DFT results

formula  symmetry  functional  result
La2Rh4AuAs3  P-4m2  r²SCAN  Au 5d orbital occupancy per atom 9.6; normalized first moment of the occupied Au 5d projected density of states about E<sub>F</sub> -4.88 eV; As 4s orbital occupancy per atom 1.5; normalized first moment of the occupied As 4s projected density of states about E<sub>F</sub> -11.98 eV; As 4p orbital occupancy per atom 3.5; normalized first moment of the occupied As 4p projected density of states about E<sub>F</sub> -4.32 eV
Sc<sub>2</sub>NiRu<sub>5</sub>B<sub>2</sub>  No. 127  r²SCAN  B 2p orbital occupancy per atom 2.4; normalized first moment of the occupied B 2p projected density of states about E<sub>F</sub> -4.03 eV
Ba(H2PO2)2  Ccce  r2SCAN+rVV10  O 2p orbital occupancy per atom 5.1; centroid of the occupied O 2p PDOS (E<sub>VBM</sub> = 0) -2.18 eV
ZnN<sub>2</sub>H<sub>4</sub>Te  No. 4  r2SCAN+rVV10  Te 5s orbital occupancy per atom 1.9; centroid of the occupied Te 5s PDOS (E<sub>VBM</sub> = 0) -10.76 eV; Te 5p orbital occupancy per atom 5.1; centroid of the occupied Te 5p PDOS (E<sub>VBM</sub> = 0) -1.90 eV
calcium monophosphide  No. 189  r²SCAN  P 3p orbital occupancy per atom 4.5; centroid of the occupied P 3p PDOS (E<sub>VBM</sub> = 0) -2.57 eV
C<sub>22</sub>H<sub>12</sub>N<sub>2</sub>O<sub>2</sub>S  No. 2  r2SCAN+rVV10  N 2p orbital occupancy per atom 3.7; centroid of the occupied N 2p PDOS (E<sub>VBM</sub> = 0) -4.11 eV; S 3p orbital occupancy per atom 1.5; centroid of the occupied S 3p PDOS (E<sub>VBM</sub> = 0) -7.80 eV
TlPdUSe<sub>3</sub>  No. 63  r2SCAN+rVV10  U 5f orbital occupancy per atom 2.9; centroid of the occupied U 5f PDOS (E<sub>VBM</sub> = 0) -1.01 eV; Se 4p orbital occupancy per atom 4.3; centroid of the occupied Se 4p PDOS (E<sub>VBM</sub> = 0) -3.05 eV
Sc<sub>2</sub>PdGa<sub>2</sub>  No. 127  r²SCAN  Sc 3d orbital occupancy per atom 1.8; normalized first moment of the occupied Sc 3d projected density of states about E<sub>F</sub> -1.64 eV; Pd 4d orbital occupancy per atom 9.2; normalized first moment of the occupied Pd 4d projected density of states about E<sub>F</sub> -3.26 eV; Ga 4s orbital occupancy per atom 1.2; normalized first moment of the occupied Ga 4s projected density of states about E<sub>F</sub> -6.63 eV